r2SCAN gives Y at the Cu/SiO2 coincidence phase boundary, (111) plane of Cu against the O-terminated (0001) plane of α-quartz SiO2 (one solute per 0.66 nm² of interface, lattice-matched at 4:1 surface cells with a 0° twist, mismatch strain of 2.8% and 2.8% taken up by SiO2) (remark: not checked against measurements; an idealized interface, with no sites tried inside the SiO2; may depend strongly on the coverage; the conductor would break within itself first; the bare oxygen-rich face may have a lower form) a free-surface segregation energy from a substitutional site in bulk Cu (negative if bound) (solute on the Cu fracture surface) of -2.11 eV.

r²SCAN+rVV10 gives S at the coincidence interface of Cu(111) with two sheets of 2H-MoS2 (one solute per 1.04 nm² of interface, lattice-matched at 19:12 surface cells with a 6.6° twist, mismatch strain of -0.2% and -0.2% taken up by MoS2) (remark: not checked against measurements; an idealized interface, with no sites tried inside the MoS2) a free-surface segregation energy from a substitutional site in bulk Cu (negative if bound) (solute on the Cu fracture surface) of -2.21 eV.